Within r2SCAN meta-GGA, Fe2Co [Cmcm] is found to have a bulk modulus of 194 GPa.
Within r2SCANh, TlPaO₃ (thallium protactinium oxide) [Pm3̄m, No. 221] is found to have a formation energy of -2.98 eV per atom.
Within r2SCAN+rVV10, from the optical spectrum, LiCu2ZnTe4 [I-42m] is found to have a plasma energy of the free electrons of 3.66 eV.
Within r2SCAN meta-GGA, Sc₃Si₅ (scandium silicide) [P6̄2m, No. 189] is found to have a bulk modulus of 102 GPa.
Within r2SCAN meta-GGA, the (0001) facet of In₃SnO₆ (indium tin oxide) [R3̄, No. 148] is found to have a work function of 4.02 eV.
Within r2SCAN meta-GGA, Ge4SiO4TeSe5 [C2221] is found to have a bulk modulus of 10 GPa.
Within r2SCAN meta-GGA, the (1 0 0) facet of NbO-type WN is found to have a surface energy of 2.21 J/m².
Within rev-vdW-DF2, Hg3S2O7 [C2] is found to have a formation energy of -0.95 eV per atom.
Within r2SCAN meta-GGA, BeAl₂GeAs₄ [I4̄2m, No. 121] is found to have a bulk modulus of 75 GPa.
Within r2SCAN meta-GGA, K₂GdScS₄ (potassium gadolinium scandium sulfide) [P2/m, No. 10] is found to have a volume of 24.8 Å³ per atom.
Within HSE06 hybrid DFT, Ca₃Mg₃Al₄C₄O₄ [R3̄m, No. 166] is found to have a theoretical band gap of 2.76 eV.
NaInSb₂ (sodium indium antimonide) [P4̄2₁m, No. 113] was studied in r2SCAN+rVV10, where its net magnetic moment equals 0.00 μB per atom.
BaZn₂P₂ (barium zinc phosphide) [P3̄m1, No. 164] was studied in DD-r2SCANH with spin-orbit coupling, where its excess of the least direct gap over the band gap by DD-r2SCANH equals 0.32 eV.
Within r2SCAN meta-GGA, BaHfF₆ (barium hafnium fluoride) [R3̄, No. 148] is found to have a bulk modulus of 42 GPa.
Within HSE06 hybrid DFT, α-NaFeO2-type SrHfN₂ is found to have a volume of 14.2 Å³ per atom.
ordered SnTe₀.₇₅Se₀.₂₅ [Pm, No. 6] was studied in r2SCAN+rVV10, where its volume equals 31.0 Å³ per atom.
BeWO₄ (beryllium tungsten oxide) [I4̄, No. 82] was studied in r2SCAN+rVV10, where its theoretical band gap equals 5.36 eV.
Ag₂CuO₄ (silver copper oxide) [P2₁/c, No. 14] was studied in r2SCAN+U, where its energy above competing phases equals 31 meV/atom.
Within r2SCAN+rVV10, the (112̄0) facet of intermetallic HgCd₂ [P6₃/mmc, No. 194] is found to have a work function of 4.20 eV.
Within r2SCAN meta-GGA, the (21-30) surface of kotulskite (PdTe) [P63/mmc] is found to have a surface energy of 0.50 J/m².
The (1 0 0) facet of Cd₄SiAs₄ [P4̄2₁c, No. 114] was studied in r2SCAN+rVV10 (remark: perhaps lowered by a distortion), where its surface energy equals 0.51 J/m².
Within r2SCAN meta-GGA, InSe (indium selenide) [R3m, No. 160] is found to have an electron-phonon coupling λ with 0.05 electrons per atom in r2SCAN of 0.72, a logarithmic mean energy of the phonons that couple with 0.05 electrons per atom in r2SCAN of 6.6 meV, a superconducting temperature by anisotropic theory with 0.05 electrons per atom in r2SCAN of 2.7 K and a superconducting temperature with 0.05 electrons per atom in r2SCAN of 2.7 K.
CaCuB3As [I4/mmm] was studied in r2SCAN meta-GGA, where its density equals 4.48 g/cm³, its energy above competing phases equals 54 meV/atom, its cohesive energy equals 5.07 eV/atom and its states at Fermi level equals 0.14 per eV per atom.
Within r2SCAN meta-GGA, LiZnAlS₃ (lithium zinc aluminum sulfide) [Cc, No. 9] is found to have an electronic permittivity of 4.45, a lowest optical vibration at Γ of 84 cm⁻¹ and a highest vibration at Γ, with the longitudinal shift of 526 cm⁻¹.